Calculated properties

zinc-blende GeSi in F-43m, interstitial Au, ordered model, charge +1, no free-carrier scattering, 1e20 defects/cm³ by PBEsol (partly with r2SCAN force constants) + T-matrix and Boltzmann transport (remark: the same calculation in r2SCAN missed its lab check on dopants that give free carriers; may not be converged in the phonon mesh; the real, disordered material conducts heat much less well; rough, as an atom is too loosely held to be harmonic) -> κ_lat(200 K) 30.3 W m-1 K-1, κ_lat(400 K) 20.5 W m-1 K-1, κ_lat(600 K) 16.3 W m-1 K-1
anatase TiO2(001) surface hydroxylated with 4.7 singly coordinated (terminal) OH per nm², reaction O-H* + Zr(NMe2)4 → O-Zr(NMe2)3* + HNMe2 (first ligand exchange), 1.28 nm² surface cell by HSE06-D3(BJ)//r2SCAN+rVV10 (remark: not checked against measurements) -> energy change from the separated reactants to the separated products, at the energetically preferred site found -2.00 eV
gas-phase reaction Mg(OtBu)2 + NH3 → Mg(NH2)(OtBu) + tBuOH by transition-state theory on ωB97M(2)//PBE0-D3(BJ) (remark: not checked against measurements; the saddle lies below the separated products; the reactants first form a complex; the barrier from the reactants' complex may be much higher) -> log10 of the rate per molecule in s⁻¹ at a co-reactant partial pressure of 100 Pa and 200 °C 2.9, log10 of the rate per molecule in s⁻¹ at a co-reactant partial pressure of 100 Pa and 300 °C 4.1, log10 of the rate per molecule in s⁻¹ at a co-reactant partial pressure of 100 Pa and 400 °C 4.9
a 3-atom Mn cluster on Al(111) by r2SCAN+rVV10 (remark: this method missed its lab check; reactions weren't searched for, so a lower one may exist) -> ΔE (surface-bond-breaking vs lowest-energy intact configuration) -0.03 eV
an NbOI2-type monolayer of NbOCl2, at -2% strain along the metal-oxygen chain axis with the other axis held, relaxed from a polar start by r2SCAN+rVV10 (remark: not checked against measurements; it has no polar well) -> valence band maximum relative to the vacuum above (at 0.58 of the way from X to S) -6.361 eV, conduction band edge at Y with respect to the vacuum level above the slab -5.307 eV
bare ZrN(100) surface, ordered monolayer of the phosphonic acid C8H19O3P (R-PO(OH)2 → RPO3H* + ½ H2, R = octyl), surface density 4.77 molecules per nm², 1 in each cell by rev-vdW-DF2 (remark: not checked against measurements) -> per-molecule reaction energy ΔE_r (from the uncoated surface and gaseous reactant, ΔE_r < 0 favorable) -4.44 eV, area-normalised energy of reaction between the uncoated substrate and the vapour (negative when exothermic) -21.2 eV/nm², bare-substrate work function 2.73 eV
alpha-Al2O3, silicon replacing aluminum neighboring zinc replacing aluminum, charge +1, spin 1/2, about C1 symmetry, nucleus: O with 3 Al at 1.87 to 1.95 Å and 1 Zn at 1.92 Å, 3.91 Å from the atom with the most spin by PBEsol on HSE06 geometries -> a_iso(¹⁷O) -14.7 MHz, ¹⁷O anisotropic HFCC A_aniso (A∥ = A_iso + 2A_aniso) -24.7 MHz, e²qQ/h for ¹⁷O -3.84 MHz, site spin magnetisation (Voronoi-cell integration) 0.151 electrons
gas-phase abstraction Cu(P(CH3)3)(acac) + OH → Cu(CH3C(O)CHC(CH2)O)(P(CH3)3) + H2O, acac: acetylacetonate by ωB97M-V//ωB97X-D3(BJ) -> κ_Eck at 100 °C for the highest-lying TS 1, κ_Eck at 200 °C for the highest-lying TS 1, κ_Eck at 300 °C for the highest-lying TS 1, κ_Eck at 400 °C for the highest-lying TS 1
YCl3 + H2O2 → Y(OOH)Cl2 + HCl (gas-phase protonolysis) by collision-limit rate theory on ωB97M-V//ωB97X-D3(BJ) (remark: this method missed its lab check on rates; no saddle was found, and the real rate may be far lower) -> upper limit to log₁₀ k at 100 °C (high-pressure limit, k in cm³ molecule⁻¹ s⁻¹) -10.2, upper limit to log₁₀ k at 200 °C (high-pressure limit, k in cm³ molecule⁻¹ s⁻¹) -10.1, upper limit to log₁₀ k at 300 °C (high-pressure limit, k in cm³ molecule⁻¹ s⁻¹) -10.0, upper limit to log₁₀ k at 400 °C (high-pressure limit, k in cm³ molecule⁻¹ s⁻¹) -9.9
the reaction CH3CH2OH* → CH2CH2OH* + H* on Ru(0001) precovered with 1.9 chd per nm², 1.59 nm² cell, chd: 1,3-cyclohexadiene by harmonic transition-state theory on RPBE//rev-vdW-DF2 -> log10 of the reverse rate constant in s⁻¹ at 300 °C, per site at unit coverages 5.5
ZrSiO4 in No. 141, fluorine replacing oxygen neighboring a silicon-site vacancy, energetically preferred configuration in each charge state by DFT (r2SCAN) (remark: the supercell may bias an open shell's anisotropy; not checked against measurements) -> dE_f/dε for biaxial strain in the (001) plane, tension positive, q = 0 -64 meV/%, strain sensitivity of the defect formation energy under [100] uniaxial tensile stress, signed minimum over orientations (q = 0) -67 meV/%, strain derivative of the defect formation energy for uniaxial stress along [100] (tensile strain positive), charge state 0, maximum over defect orientations 6 meV/%
rutile SnO2 in No. 136, manganese replacing tin, charge 0, spin 3/2, about D2h symmetry, nucleus: Sn with 6 O at 2.06 to 2.09 Å, 3.69 Å from the atom with the most spin, mean of 4 alike by DD-PBE0 on HSE06 geometries -> site spin magnetisation (Voronoi-cell integration) 0.001 electrons
adsorbed cyclo[CCCHCHCH] on Al-terminated ZrAl3(110) in the D0₂₃ structure by optB88-vdW//rev-vdW-DF2 (remark: the same calculation in rev-vdW-DF2 missed its lab check) -> E_f (vs. CH4(g), H2(g)) 5.65 eV
monoclinic HfO2, rhodium replacing hafnium, charge +1, spin 1, about C1 symmetry, nucleus: Hf with 7 O at 2.02 to 2.30 Å, 3.45 Å from the atom with the most spin by PBEsol on HSE06 geometries (remark: hardly checked against measurements for such a metal; the isotropic part lacks core polarization) -> isotropic hyperfine coupling constant of ¹⁷⁷Hf 5.30 MHz, axial part (A∥ − A_iso)/2 of the ¹⁷⁷Hf hyperfine tensor 0.82 MHz
amorphous ternary oxide containing indium and gallium in a mole ratio of 2 to 1, H atom (of a hydroxyl; nearest O at 1.026 and 1.51 Å; its O has Ga at 1.86 Å (which has 5 O), In at 2.16 Å (5 O)) at interstitial H (charge +1; as a hydroxyl; nearest metals In at 2.3 Å, Ga at 2.4 Å, Ga at 2.7 Å, In at 3.0 Å and In at 3.2 Å) by LAK on r2SCAN geometries (remark: such values missed their lab check, which had only other elements; a learned potential made the glass) -> ²H C_Q 0.139 MHz, η_Q 0.13
HfZrO4 in Pc, N on O's site next to Ta on Hf's site, polar orthorhombic phase, Hf and Zr in alternate (001) planes, charge +1, spin 1/2, on the O site with 2 Hf and 1 Zr at a mean 2.11 Å, about C1 symmetry, nucleus: O with 2 Hf at 2.03 to 2.16 Å and 1 Zr at 2.15 Å, 2.68 Å from the atom with the most spin by hybrid DFT (HSE06) (remark: this charge is never the stable one) -> ¹⁷O A-tensor eigenvalue of smallest magnitude -5.71 MHz, ¹⁷O principal hyperfine coupling constant (middle by magnitude) -5.75 MHz, largest-magnitude principal value of the ¹⁷O hyperfine tensor -25.4 MHz, A_iso^core(¹⁷O) 5.26 MHz
Ni(tmeda)Cl2 adsorbed on Ni/Si-terminated NiSi(111) precovered with 3.9 I per nm², 1.54 nm² cell, tmeda: tetramethylethylenediamine by RPBE//rev-vdW-DF2 (remark: the same calculation in rev-vdW-DF2 missed its lab check on clean surfaces; may be bound too weakly, as this method favours another spin) -> surface binding energy of the adsorbate, E_b (negative if bound) 0.45 eV
the reaction Pt(CH3)3Cp(g) + 2 HCHO(g) → Pt(s) + 4 C2H2(g) + 2 CO(g) + 5 H2(g) by CCSD(T) with measured sublimation enthalpies -> enthalpy change of the reaction at 298 K 7.13 eV
otherwise clean GaAs(001)-c(4×4)α, reaction AsH3(g) + Cl* → AsH2* + HCl(g) (exchange with a surface group; the molecule's H atom bonds to the surface group's Cl atom, and the rest of the molecule stays on the surface) at a surface Ga atom, a neighbouring As bears H, the dimer is the middle one of its block, 1.28 nm² cell by HSE06-D3(BJ)//r2SCAN+rVV10 (remark: not checked against measurements; includes a rearrangement after desorption) -> E_des (product) -0.15 eV
CdI2-type HfS2, iron interstitial by r2SCAN+rVV10 with HSE06 band edges (remark: a lower state may be missing; less sure for a partly filled d or f shell) -> (2+/+) defect level above the top of the valence band 1.13 eV, (2+/+) defect level below the bottom of the conduction band 0.73 eV, (+/0) defect level above the top of the valence band 1.38 eV, (+/0) defect level below the bottom of the conduction band 0.48 eV
amorphous Ga-Zn oxide (Ga:Zn = 1:5), Zn atom (bonded to 5 O; to 4 O without the defect; 3.57 Å from the defect) at interstitial H (charge -1; as a hydroxyl; nearest metals Zn at 2.4 Å, Zn at 2.6 Å, Zn at 2.7 Å, Zn at 2.7 Å and Zn at 2.7 Å) by DFT (r2SCAN) (remark: not checked against measurements; a learned potential made the glass; metals trap two of the electrons, and in HSE06 such forms are almost never as stable as charge +1; includes a lasting rearrangement of the glass; without the cell's charged background, about 0.2 eV higher per unit of positive charge; with the core hole its sign may differ) -> initial-state chemical shift of the Zn 1s binding energy from its mean in the defect-free film 0.10 eV, initial-state chemical shift of the Zn 1s XPS binding energy from the same atom's defect-free value -0.44 eV
bare AlN(10-10) surface, surface N atom (bonded to 3 Al, and to Si of the adsorbate; 0.1 Å above the adsorbate-free surface's top heavy atom) beside intact adsorbed SiHCl3, adsorbed at an areal density of 1.08/nm² by PBEsol ΔSCF on r2SCAN+rVV10 geometries (remark: its lab check passed, but had no case like this; partly dissociated, with a bond stretched by over 18%; at best metastable, as a reacted form is lower) -> N 1s core ionization energy (relative to the vacuum level of the surface with no adsorbate, calibrated using one experimental peak) 402.43 eV, XPS chemical shift of N 1s from the substrate component 1.07 eV
amorphous oxide with a metal composition of In:Ga:Zn = 10:1:1, 12 O atoms (those within 4 Å of the defect) at an O vacancy (charge 0; the missing O was bonded to 2 In and 1 Ga; nearest metals Ga at 1.5 Å, In at 1.6 Å, In at 2.3 Å, In at 3.2 Å and In at 3.5 Å) by DFT (r2SCAN) (remark: not checked against measurements; a learned potential made the glass) -> average initial-state O 1s core-level binding energy shift relative to the same atoms in the defect-free structure 0.15 eV
CdMg3Te4 in No. 215, tantalum interstitial, ordered phase of the alloy by r2SCAN+rVV10 (remark: this charge state isn't settled) -> QTAIM charge of the Ta atom with the defect in the 0 charge state 0.47 e, QTAIM charge of the Ta atom with the defect in the -1 charge state 0.13 e
amorphous ternary oxide containing indium and zinc in a mole ratio of 1 to 2, In atom (bonded to 6 O at 2.09 to 2.32 Å), defect-free quenched configuration #5 by r2SCAN with semicore states (remark: such values missed their lab check, which had only other elements; a learned potential made the glass) -> C_Q (e²qQ/h) of ¹¹⁵In -252 MHz
α-cristobalite SiO2(101) with 4.9 single silanols per nm², reaction O-AlMe2* + MeOH → O-AlMe(OMe)* + CH4 (co-reactant's ligand exchange; following O-H* + AlMe3 → O-AlMe2* + CH4; the grafted Al is bonded to one O and one OH of the surface), 1.63 nm² cell by HSE06-D3(BJ)//r2SCAN+rVV10 with a ωB97M-V cluster correction (remark: r2SCAN+rVV10 missed its lab check on barriers) -> activation energy from the adsorbed state 1.01 eV, energy of the activated complex with the isolated reactants taken as zero 0.08 eV, reverse activation energy relative to the adsorbed products 1.39 eV
rock salt AlN with Li on 4.17% of the cation sites and Hf on 8.33% of the cation sites, stress-free, one quasi-random Al42Hf4Li2N48 cell by DFT (r2SCAN) (remark: the same calculation in r2SCAN+rVV10 missed its lab check) -> energy difference from the wurtzite phase, E − E_wurtzite 275.7 meV per formula unit
the aqueous reaction HF + Al(OH)2(OAlCl2(H2O))(H2O) → AlFCl2(H2O) + Al(OH)3(H2O), undissociated molecules at 1 mol/L in pure water, no explicit solvent by LC-ωPBE-D3(BJ)/SMD//B3LYP-D4 (remark: checked against only a few measurements; the continuum hydrates HF too weakly) -> reaction free energy at 25 °C -9.0 kJ mol⁻¹
gas-phase ligand-exchange reaction Ta(CH3)4Cl + Al(CH3)3 → Ta(CH3)5 + Al(CH3)2Cl by collision-limit rate theory on r2SCAN-D4//ωB97X-D3(BJ) (remark: not checked against measurements; no saddle was found, and the real rate may be far lower) -> upper limit to log₁₀ k at 100 °C (high-pressure limit, k in cm³ molecule⁻¹ s⁻¹) -11.7, upper limit to log₁₀ k at 200 °C (high-pressure limit, k in cm³ molecule⁻¹ s⁻¹) -11.1, upper limit to log₁₀ k at 300 °C (high-pressure limit, k in cm³ molecule⁻¹ s⁻¹) -10.7, upper limit to log₁₀ k at 400 °C (high-pressure limit, k in cm³ molecule⁻¹ s⁻¹) -10.5
amorphous ternary oxide containing gallium and zinc in a mole ratio of 2 to 1, O atom (bonded to 1 Ga and 2 Zn at 1.82 to 1.93 Å), defect-free quenched configuration #7 by r2SCAN with semicore states (remark: such values missed their lab check; a learned potential made the glass) -> ¹⁷O QCC (C_Q) 3.15 MHz
non-crystalline GeS2, one Cl2 molecule, single-cell bottleneck, center-to-nearest-atom distance 2.29 Å in the pristine glass, closest approach 2.82 Å between Cl and S, evaluated at the transition state by r2SCAN+rVV10 (remark: a learned potential made the glass; for the intact gas, which may also react with the glass) -> highest harmonic frequency of the guest (host atoms fixed) 430 1/cm, 2nd highest harmonic eigenfrequency of the guest with the glass immobilised 200 1/cm, ω_harm of the guest (3rd highest mode, fixed host) 170 1/cm, 4th highest harmonic frequency of the guest (host atoms fixed) 130 1/cm, 5th highest harmonic frequency of the guest (host atoms fixed) 110 1/cm
the aqueous cleavage of the Si-Si bond of SiF2-Si on an edge of a ten-atom cage cut from silicon and capped with H, as on a (100) face (a cluster model of silicon) by F⁻ with NH4⁺, 3 further explicit waters, etchant at 1 mol/L, its parts already together, associative path by LC-ωPBE-D3(BJ)/SMD//B3LYP-D4 (remark: this method missed its lab check; the change with temperature is unreliable) -> log10 of the reaction rate per bond in 1/s from the Eyring equation at 80 °C with the preassociated etchant complex at 1 M 1.6